First-principles data

PBEsol gives ordered Al0.5Ga0.5As in No. 46 an energy relative to the P-4m2 ordering of -0.506 meV/atom.

PBE+D3(BJ) gives InVP2Br2 in No. 187 (+0.5% (0001) biaxial strain) a cell volume per atom of 23 Å3/atom.

PBEsol gives NiPdGeSi in No. 6 a cell volume per atom of 14 Å3/atom.

PET-OMat-S (machine-learned potential) predicts that ordered Hf0.5Zr0.5N in No. 123 has an isotropic shear modulus μ (Hill approximation) of 131.7 GPa, a polycrystalline Young's modulus (Hill) of 335.4 GPa, a stiffness matrix element C11 of 413.2 GPa, a stiffness matrix element C12 of 208.7 GPa, a stiffness matrix element C13 of 118.7 GPa and a stiffness matrix element C33 of 503.5 GPa.

PBE gives Pb4TeSe3 in Pm-3m (-3.6% uniaxial strain along [111], other dimensions held) (remark: without LO-TO splitting) a highest phonon wavenumber at q = 0 (without LO–TO splitting) of 109 cm^-1.

PBEsol+U gives MgCd2ZnO4 in P3m1 a calculated band gap Eg of 0.4 eV.

PET-MAD-S 1.6 (machine-learned potential) gives ordered Si0.5Ge0.5 in No. 53 (-3% (001) biaxial strain) an E_strained − E_unstrained of 16.70 meV/atom and a ⟨σ∥⟩ (tension positive) of -4.368 GPa.

SevenNet-l3i5 (machine-learned potential) gives Cd3CS in No. 47 (remark: without LO-TO splitting) a highest phonon wavenumber at q = 0 (without LO–TO splitting) of 653 cm^-1.

HSE06@PBE predicts that SnSi2Ge3 in No. 21 has a calculated band gap Eg of 0.8 eV.

PBEsol predicts that MgSiAs2O8 in Amm2 (+2% uniaxial strain along [010]) has a calculated band gap Eg of 2.0 eV.

LDA (VWN) predicts that MnFePtPd in No. 65 has a density of states within about 0.2 eV of the Fermi energy of 1.140 states/eV per atom, a degree of spin polarisation around EF of -26.34 % and a largest atomic spin magnetic moment of 3.337 Bohr magnetons.

PBEsol gives a sheet of WS2 (+1.2% biaxial strain in its plane) a CBM depth below vacuum of 4.0 eV.